| compound | space group | case | theory | remark | result |
|---|---|---|---|---|---|
| a-InGaZnO4 surface, OH coverage 6.9 nm⁻² | - | reaction O-H* + O-SiH2(NEt2)* → (O)2SiH2* + HNEt2 (later ligand exchange; following O-H* + SiH2(NEt2)2 → O-SiH2(NEt2)* + HNEt2; the grafted Si is bonded to one O of the surface), A = 1.16 nm² per surface cell | RPBE//r²SCAN+rVV10 | not checked against measurements; may be largely strain; one patch of a glass that a learned potential made | energy change of reaction, final state = separated products 0.74 eV; energy of reaction to the adsorbed products (desorption not included) 1.09 eV; desorption energy of the gaseous product -0.35 eV |
| (0001) face of beta-Si3N4 carrying 6.0 NH2 sites and 6.0 NH sites per nm² | - | band of the rock of CH3 bonded to Si (mixed with the antisymmetric Si-C stretch of CH3 bonded to Si; skeletal bend at Si bonded to two C and two N; the 2nd highest in wavenumber of 4 such; one mode per cell) at the reacting site after the step N-H* + SiMe3(NMe2) → N-SiMe2(NMe2)* + CH4, in-plane cell area of 1.5 nm² | GGA-PBEsol | not checked against measurements; the product may have lower forms | infrared band strength per cell for out-of-plane polarisation 10 km/mol |
| isolated neutral Rb–Zr diatomic system | - | most stable electronic state found | scalar-relativistic r²SCAN | - | energy of the HOMO with the atoms 0.7 Å apart -3.96 eV; energy of the HOMO with the atoms 0.8 Å apart -4.11 eV; energy of the HOMO with the atoms 0.9 Å apart -4.21 eV; energy of the HOMO with the atoms 1 Å apart -4.09 eV; energy of the HOMO with the atoms 1.1 Å apart -4.19 eV; energy of the HOMO with the atoms 1.2 Å apart -3.77 eV |
| amorphous Al2O3 with 7.2 OH per nm² | - | full inhibitor layer of tris(dimethylamino)(methyl)silane (bound by SiMe(NMe2)3 + H* → SiC5H15N2* + C2H7N), 1.11 nm² cell, 1.8 molecules per nm² | r²SCAN+rVV10 | one patch of a glass that a learned potential made; the full layer is bonded otherwise than a lone molecule; the slab has a lower form | diameter of the largest gap after removing the most weakly bound molecule 6.2 Å; van der Waals surface coverage 0.80; maximum pinhole diameter 2.5 Å; average height of each molecule's highest atom above the surface 4.2 Å |
| adsorbed NH3 on the clean (001) face of tetragonal W2N (isostructural with β-Mo2N) | - | non-dissociative adsorption, θ = 0.68 nm⁻² | r²SCAN+rVV10 | the surface is metastable, as it has a lower form | adsorption-induced deformation energy of the surface 0.10 eV; adsorbate strain energy (distortion/interaction analysis) 0.01 eV; adsorbate-surface interaction energy relative to the deformed fragments -1.67 eV; ΔEc,nl on adsorption (nonlocal dispersion term) -0.19 eV; ΔZPVE upon adsorption 0.11 eV; maximum harmonic frequency of the adsorbate 3533 cm⁻¹ |
| a-In–Ga–Zn–O with cation ratio In:Ga:Zn = 1:2:1 | - | In atom (neighbours O at 2.05, 2.09, 2.13, 2.19, 2.23 and 2.59 Å; nearest metal Ga at 2.79 Å; 4.06 Å from the defect) at interstitial H (charge 0; as H on metal; nearest metals Zn at 1.7 Å, Ga at 2.3 Å, Ga at 2.6 Å, Ga at 2.9 Å and Ga at 3.0 Å) | HSE06 on r²SCAN geometries | a learned potential made the glass; this method's Ga and In couplings were 30 to 70% too small in two measured radicals; the isotropic part lacks core polarization; this form is never the stable one in HSE06 | isotropic hyperfine interaction with the indium-115 nucleus -18.6 MHz; smallest-magnitude principal value of the ¹¹⁵In hyperfine tensor -15.7 MHz; principal value of A(¹¹⁵In) with the second-largest magnitude -19.8 MHz; largest-magnitude eigenvalue of the In-115 hyperfine matrix -20.3 MHz |
| V_O defect in amorphous In-Ga oxide, In/Ga = 1/1 | - | realization no. 4 of the 180-atom cell, electron chemical potential at the CBM, atomic reference ½O2 | DD-PBE0 | a learned potential made the glass; not checked against measurements; corrected for the glass's own relaxation | formation energy of the most favorable site in the +2 charge state 2.96 eV |
| pristine (100) surface of TiN | - | full inhibitor layer of butanal (bound by butanal → C4H7O* + ½ H2), inhibitor coverage 5.6 nm⁻² (molecules), 1.78 nm² cell | rev-vdW-DF2//r²SCAN+rVV10 | r2SCAN+rVV10 missed its lab check on layers' densities and losses | mean energy of reaction per molecule -1.13 eV; reaction energy of putting back the most weakly held molecule -0.76 eV |
| Si segregated at the Σ9 (221)[1-10] symmetric tilt grain boundary in bcc Mo | - | 0.89 nm² per solute atom | r²SCAN | only its sign was checked against measurements | ΔW_sep per solute atom (Rice-Wang), solute at the most stable site of either fracture surface, negative for embrittlement -0.01 eV; Δ(2γ_int), solute at its most stable site on either fracture surface 0.00 J m-2 |
| aqueous oxidation of the Si-C bond of Si(OH)3-CH3 (a cluster model of a low-k organosilicate) by peracetic acid | - | explicit solvation by 3 extra waters, 1 molar etchant, oxidation in more than one elementary step | r²SCAN-D4/SMD//B3LYP-D4 | this method missed its lab check | free energy of the pre-reaction complex with respect to the isolated reactants at 25 °C 10.0 kJ mol⁻¹; G(TS1) − G(separated reactants) for Si–O formation at 25 °C 88.2 kJ mol⁻¹; ΔGIM relative to the sum of the isolated reactants (adduct intermediate, T = 25 °C) 76.3 kJ mol⁻¹; Gibbs energy of the second transition state relative to the separated reactants (C-O forms, Si-C breaks, O-O breaks and H transfer, 25 °C) 97.0 kJ/mol; relative free energy of the product complex (PC) at 25 °C, with the sum of the isolated reactants set to zero -318.2 kJ mol⁻¹ |
| m-HfO2(-111) chlorinated to 9.2 Cl per nm² | - | reaction Hf* + 4 Cl* + en(g) → Hf vacancy + HfCl4(en)(g) (en = ethylenediamine) at a top Hf atom (originally bonded to 4 O and 3 Cl), surface area of 1.31 nm² per cell | RPBE//r²SCAN+rVV10 | not checked against measurements; includes the strain of a crowded layer; may include a rearrangement of the surface | net reaction energy per atom removed -3.64 eV |
| gaseous Si(iBu)F | - | name: fluoro(isobutyl)silicon | ωB97M-V//ωB97X-D3(BJ) | not checked against measurements | adiabatic electron affinity EA_ad 0.35 eV |
| AlN (wurtzite), La content 33.3% of cation sites | - | (0001) growth plane, 0% biaxial strain, one quasi-random Al32La16N48 simulation cell, free of domain walls | r²SCAN | not checked against measurements | e33 1.08 C/m2; e31 -0.79 C/m2; e15 -0.77 C/m2; effective e31 of a clamped film -1.25 C/m2 |
| CH3Cl* → CH3* + Cl* on the Si-terminated tetragonal WSi2(112) surface | - | - | RPBE//rev-vdW-DF2 | not checked against measurements | surface reaction energy ΔE, each adsorbate in its own cell -2.47 eV |
| W(CH3)5* → W(CH3)4* + CH3* on W(110) | - | - | r²SCAN+rVV10//rev-vdW-DF2 | the same calculation in rev-vdW-DF2 missed its lab check; no saddle, as the path falls straight to the products | top of the proposed energy profile, referenced to the adsorbed reactant 0.05 eV |
| gas-phase reaction SeH(iBu) → Se + isobutane | - | - | ωB97M(2)//PBE0-D3(BJ) | not checked against measurements | enthalpy of reaction at 298 K 156.6 kJ mol⁻¹ |
| gas-phase dissociation CNMe⁺ → CH2NC⁺ + H | - | parent molecule: methyl isocyanide | ωB97M-V//ωB97X-D3(BJ) | not checked against measurements | dissociation energy at 0 K 1.89 eV |
| diamond-cubic Ge | Fd-3m | defect pair of substitutional N and a H interstitial, at the measured lattice, charge 0, C3v symmetry, local vibrational mode: the 2nd highest of 4, a bend or wag of H across its bond to N, 2-fold degenerate | RPBE | - | harmonic vibrational frequency (64-site supercell, single k-point) 1018 cm⁻¹ |
| Al3Ni | Pnma | interstitial Al | r²SCAN + transition-state theory with r²SCAN vibrations | this method missed its lab check on diffusion in compounds; its lowest form is Al on Ni's site plus Ni interstitial | log₁₀ of the defect's own diffusivity parallel to a (cm²/s, not multiplied by defect concentration) at 300 °C -7.7 |
| tetragonal (P42/nmc) Hf0.5Zr0.5O2 with Se on 3.12% of the anion sites | - | unstressed, disorder represented by a single Hf16Zr16O62Se2 quasirandom cell | r²SCAN+rVV10 | not checked against measurements; the tetragonal cell is distorted, and is tetragonal only on average | Hill bulk modulus, BH 193 GPa; modulus of rigidity (Hill average) 64 GPa |
| gas-phase ligand exchange between Hf(CH3O)4 and AlH3 to form HfH(CH3O)3 and AlH2(CH3O) | - | - | ωB97M-V//ωB97X-D3(BJ) | not checked against measurements | enthalpy of the singlet transition state for step 2 of 2 relative to the separated reactants at 298 K -81.5 kJ mol⁻¹ |
| an O vacancy in amorphous In-Ga oxide (In:Ga = 1:5) | - | mean over samples, Fermi level at the conduction band minimum, against ½O2 | r²SCAN | a learned potential made the glass; not checked against measurements | sum of the lowest formation energy and the long-range migration barrier, charge +2 4.12 eV |
| product complex of the gas-phase reaction Al(CH3CH(CH3)O)(CH3)2 + Si(OH)(OSiH3)3 → Al(OSi(OSiH3)3)(CH3)2 + CH3CH(CH3)OH | - | singlet; second reactant: a molecular model of a lone silanol; surface modeled: silica | PBE0-D3(BJ)//ωB97X-D3(BJ) | not checked against measurements | relative enthalpy at 298 K (vs. separated reactants) -150.8 kJ mol⁻¹ |
| a-In–Ga–Zn–O with cation ratio In:Ga:Zn = 1:1:2 | - | Zn atom (bonded to 5 O at 1.93 to 2.49 Å), pristine structure from quench run 5 | r²SCAN with semicore states | such values missed their lab check; a learned potential made the glass | electric quadrupole interaction constant C_Q(⁶⁷Zn) 20.1 MHz |
| aqueous cleavage of the Si-O bond of Si(OH)2(O⁻)-OSiH3 (a cluster model of SiO2 in an alkali) by acid hydrolysis with H3O⁺ | - | with 3 extra explicit water molecules and 1 M etchant, via an associative route other than the lowest route identified | ωB97M-V/SMD//B3LYP-D4 | this method missed its lab check | Gibbs free energy barrier at 25 °C (largest rise from the reactants or any preceding minimum) 78.0 kJ mol⁻¹ |
| Rh | Fm-3m | free-standing 0.8 nm diameter [111] nanowire, 24 atoms per repeat | PBEsol on rescaled r²SCAN geometries | not checked against measurements | energy per atom relative to the bulk crystal at 0 K 1.283 eV per atom; excess energy per unit nominal surface area at 0 K 3.02 J m-2 |
| a C dangling bond (backed by three Si) near the interface of SiO2 on the polar faces of 4H-SiC (model 4) | - | 0.8 Å into the 4H-SiC from interface 2, the C face, (000-1), of 4H-SiC against SiO2, total charge 0, reaction: C• + H2 → C-H + H | HISS | one path at one site in one model; the same calculation in HSE06 missed its lab check | activation energy of the forward reaction 0.19 eV |
| second transition state in the aqueous oxidation of the Si-Si bond of SiH2(OH)-SiF3 (a cluster model of silicon) by HO2⁻ | - | 3 further explicit waters, etchant at 1 mol/L, multistep oxidation; at this point: Si-O forms, Si-Si breaks, O-O breaks and 3 H transfers | B3LYP-D4/C-PCM | - | Si-Si bond distance (bond to the leaving group) 2.445 Å; magnitude of the imaginary wavenumber 410 cm⁻¹; bond-forming Si–O distance 2.482 Å; angle between the forming bond and the leaving-group bond 40 ° |
| α-cristobalite SiO2(101) with 4.9 single silanols per nm² | - | N atom (in C4H15HfN2O3Si; bonded to 2 C, Si and Hf) of the adsorbed product of the step Hf-O-H* + SiH(NMe2)3 → Hf-O-SiH(NMe2)2* + HNMe2 (earlier: HfCl4 binds at O-H and loses Cl as HCl, then H2O replaces the grafted group's Cl with OH, releasing HCl (three times)), coverage 0.61 per nm² | r²SCAN ΔSCF on r²SCAN+rVV10 geometries | not checked against measurements; the product may have lower forms | ΔEB(N 1s) relative to gas-phase 3DMAS (N bound to 2 C and Si) 1.09 eV; initial-state contribution to the N 1s core-level shift relative to N bonded to 2 C and Si in gas-phase SiH(NMe2)3 1.84 eV; final-state (screening) part of the N 1s shift (relative to N bonded to 2 C and Si in gaseous SiH(NMe2)3) -0.75 eV |
| substrate-free (100) film of beta-Ga2O3 (C2/m) made up of 6 cationic layers | - | indexed on a 12.2 × 3.0 × 5.8 Å cell, 2×1 cell, with 2 × (O replaced by 2 F) on each face per 35 Å² cell | PBEsol on r²SCAN+rVV10 geometries | not checked against measurements | surface energy σ (mean of both faces, relative to the crystal and free HF and H2O at 0 K) 0.27 J m-2; energy relative to the bulk β (C2/m) phase and free HF and H2O at 0 K 49.8 meV per cation; energy of the exchange reaction between the bare film and HF, evolving H2O, per O replaced by 2 F (negative if exothermic) -0.352 eV; absolute difference in E_vac between the top and bottom surfaces 0.00 eV |
| wurtzite-type AlN with lithium substituted on 8.33% and silicon on 16.7% of the cation sites | - | unstressed, disorder represented by a single Al36Si8Li4N48 quasirandom cell | r²SCAN | - | clamped static relative permittivity perpendicular to the c axis 8.15; static relative permittivity εr along c at constant strain 9.17 |
| Ga-substituted polar orthorhombic Hf0.5Zr0.5O2 with Ga on 12.5% of cation sites and 3.12% of the O sites vacant to compensate it | - | (001) film with εxx = εyy = -2% in the film plane, one quasirandom Hf14Zr14Ga4O62 supercell, monodomain, index 1 for the long axis, index 3 for the polarization direction relative to fluorite | r²SCAN | not checked against measurements | elastic stiffness constant C11 367 GPa; elastic stiffness constant C22 374 GPa; elastic stiffness constant C33 392 GPa; elastic stiffness constant C23 142 GPa; elastic stiffness constant C13 106 GPa; elastic stiffness constant C12 159 GPa |